{"compound": "CaTiO3", "space_group": "R-3", "system": "(10-11) surface, 4.4 Å film", "method": "HSE06", "ionisation energy [eV]": 5.94}
{"compound": "Mo4Se7S", "space_group": "R3m", "system": "two-dimensional (2D) nanosheet, 2-layer stack", "method": "r2SCAN+D3(BJ)", "remark": "doubtful", "ionisation energy [eV]": 5.21}
{"compound": "Sc2In3N5 (scandium indium nitride)", "space_group": "R3m", "system": "(11-20) slab, 3.5 Å thick", "method": "HSE06", "ionisation energy [eV]": 4.98}
{"compound": "CdI2-type silicon disulfide", "system": "two-dimensional (2D) nanosheet, 2-layer stack", "method": "HSE06+D3", "ionisation energy [eV]": 7.02}
{"compound": "Th2N2Se", "space_group": "P-3m1", "system": "(11-20) surface, 8.0 Å film", "method": "r2SCAN", "ionisation energy [eV]": 4.06}
{"compound": "Cs2TlRuF6 (cesium thallium ruthenium fluoride)", "space_group": "Fm-3m", "system": "(110) slab, 9.8 Å thick", "method": "r2SCAN", "ionisation energy [eV]": 3.96}
{"compound": "Ag2TeI4", "space_group": "I4/m", "system": "(100) surface, 12.0 Å film", "method": "HSEsol", "ionisation energy [eV]": 6.76}
{"compound": "(100)-oriented Al4PAs2Sb surface", "space_group": "I-42m", "system": "14.4 Å thick", "method": "PBEsol", "ionisation energy [eV]": 5.02}
{"compound": "CdZn2S3 (cadmium zinc sulfide)", "space_group": "R3m", "system": "(11-20) slab, 3.9 Å thick", "method": "HISS", "ionisation energy [eV]": 7.21}
{"compound": "SrPtPoO6", "space_group": "P312", "system": "(11-20) surface, 10.8 Å film", "method": "HISS", "ionisation energy [eV]": 7.31}
{"compound": "CsMnVCl6 (cesium manganese vanadium chloride)", "space_group": "P312", "system": "(11-20) slab, 9.5 Å thick", "method": "PBEsol", "ionisation energy [eV]": 5.29}
{"compound": "Hf4PtS10 (hafnium platinum sulfide)", "space_group": "C2/m", "system": "two-dimensional (2D) nanosheet, 2-layer stack", "method": "SCAN+rVV10", "ionisation energy [eV]": 6.57}
{"compound": "HfMoO4", "space_group": "I41/amd", "system": "(110) surface, 5.3 Å film", "method": "HISS", "ionisation energy [eV]": 5.70}
{"compound": "(110)-oriented half-Heusler TiRhSb surface", "system": "4.3 Å thick", "method": "BEEF-vdW", "ionisation energy [eV]": 4.46}
{"compound": "(110)-oriented β-zinc molybdate surface", "system": "10.8 Å thick", "method": "LDA", "ionisation energy [eV]": 8.39}
{"compound": "Cu2SnCl6", "space_group": "R-3", "system": "sheet, 2 layers", "method": "r2SCAN+D3(BJ)", "ionisation energy [eV]": 6.03}
{"compound": "(100)-oriented Cd2SnSiAs4 surface", "space_group": "I-4", "system": "14.9 Å thick", "method": "PBEsol", "ionisation energy [eV]": 4.76}
{"compound": "InGaSe3 (indium gallium selenide)", "space_group": "Cc", "system": "(010) slab, 6.0 Å thick", "method": "r2SCAN+D3(BJ)-ATM", "ionisation energy [eV]": 6.06}
{"compound": "(100)-oriented lithium oxide surface", "space_group": "P42/mnm", "system": "10.7 Å thick", "method": "r2SCAN", "ionisation energy [eV]": 3.35}
{"compound": "Ag2GaBS4", "space_group": "I-4", "system": "(100) surface, 13.7 Å film", "method": "PBEsol", "ionisation energy [eV]": 5.71}
{"compound": "CdZn3Se3Te", "space_group": "P3m1", "system": "(11-20) surface, 8.2 Å film", "method": "HISS", "ionisation energy [eV]": 6.26}
{"compound": "silicon carbide", "space_group": "R3m", "system": "two-dimensional (2D) nanosheet, 2-layer stack", "method": "HISS", "remark": "doubtful", "ionisation energy [eV]": 5.53, "experiment": "SiC (cubic, F-43m): ionisation energy = 7 eV (photoemission threshold)"}
{"compound": "InGaSeTe", "space_group": "P3m1", "system": "sheet, 2 layers", "method": "HSE06+D3", "remark": "doubtful", "ionisation energy [eV]": 5.80}
{"compound": "HgPb2Br4 (mercury lead bromide)", "space_group": "C2/m", "system": "(110) slab, 12.7 Å thick", "method": "PBEsol", "ionisation energy [eV]": 5.82}
{"compound": "InAuZrTe3 (indium gold zirconium telluride)", "space_group": "P21/m", "system": "(010) slab, 4.1 Å thick", "method": "HISS", "ionisation energy [eV]": 5.97}
{"compound": "(010)-oriented Ag2HgSnS3Te surface", "space_group": "Cm", "system": "16.3 Å thick", "method": "BEEF-vdW", "ionisation energy [eV]": 6.10}
{"compound": "(100)-oriented TlSe-type thallium monosulfide surface", "system": "3.8 Å thick", "method": "r2SCAN+rVV10", "ionisation energy [eV]": 5.72}
{"compound": "KLiS (potassium lithium sulfide)", "space_group": "P4/nmm", "system": "(100) slab, 12.8 Å thick", "method": "HSE06", "ionisation energy [eV]": 4.65}
{"compound": "Pb2OF2", "space_group": "P42/nmc", "system": "(100) surface, 12.3 Å film", "method": "r2SCAN+rVV10", "ionisation energy [eV]": 6.56}
{"compound": "InCrO2 (indium chromium oxide)", "space_group": "R-3m", "system": "(11-20) slab, 6.0 Å thick", "method": "r2SCAN", "ionisation energy [eV]": 3.99}
{"compound": "BaTiS4 (barium titanium sulfide)", "space_group": "C2/c", "system": "(001) slab, 13.9 Å thick", "method": "SCAN+rVV10", "ionisation energy [eV]": 5.45}
{"compound": "Cs2In2As2S", "system": "(110) film, about 12 Å thick (on the ordered crystal's own axes), with K for the outermost Cs", "method": "HSE06", "ionisation energy [eV]": 4.13}